[r2SCAN and r2SCAN+rVV10] SrLaAsS [R3m] (remark: signs depend on the cell's orientation): r33^el = -1.69 pm/V, r13^el = 0.45 pm/V, r22^el = -1.30 pm/V, r51^el = 0.53 pm/V
[r2SCAN and r2SCAN+rVV10] BaSrZnP2 [Cmc21] (remark: signs depend on the cell's orientation): r33^el = 0.36 pm/V, r23^el = 0.54 pm/V, r13^el = -0.11 pm/V, r51^el = -0.11 pm/V, r42^el = 0.53 pm/V
[DFT (r2SCAN)] NaSbP2S6 [P21] (remark: signs depend on the cell's orientation): r22^el = -5.25 pm/V, r12^el = -0.94 pm/V, r61^el = -0.90 pm/V, r52^el = 0.59 pm/V, r41^el = 0.57 pm/V, r43^el = -0.24 pm/V
[r2SCAN and r2SCAN+rVV10] Cd4ZnTe5 [R3m] (remark: signs depend on the cell's orientation): r33^el = 5.87 pm/V, r22^el = -3.72 pm/V, r51^el = -2.52 pm/V, r13^el = -2.53 pm/V
[r2SCAN and r2SCAN+rVV10] Ba2MgBiSb [Cmc21] (remark: signs depend on the cell's orientation): r23^el = 0.79 pm/V, r42^el = 0.77 pm/V, r33^el = 0.42 pm/V, r13^el = 0.03 pm/V, r51^el = 0.03 pm/V
[r2SCAN and r2SCAN+U] SrNiTeO6 [P312] (remark: signs depend on the cell's orientation): r22^el = -1.83 pm/V, r41^el = 0.00 pm/V
[DFT (r2SCAN)] Ag2BeSiS4 [I-4] (remark: signs depend on the cell's orientation): r41^el = -1.04 pm/V, r63^el = -0.96 pm/V, r13^el = -0.36 pm/V, r51^el = -0.39 pm/V
[r2SCAN and r2SCAN+rVV10] ZnN2H4Te [P21] (remark: signs depend on the cell's orientation): r12^el = 1.03 pm/V, r61^el = 1.12 pm/V, r32^el = 0.35 pm/V, r22^el = -1.04 pm/V, r41^el = 0.07 pm/V, r63^el = 0.04 pm/V